At the a study of an altermagnet's splitting in HSE06 (with r2SCAN+U's k-mesh correction) level, LiNbO3-type FeInO₃ (R3c) shows a mean altermagnetic spin-splitting energy calculated with the HSE06 hybrid functional of 0.037 eV.
According to DFT-r2SCAN, YbSb2O4Cl (Pnc2) (remark: the magnetic order is undecided) has a magnetic moment per atom of 0.12 μ_B/atom.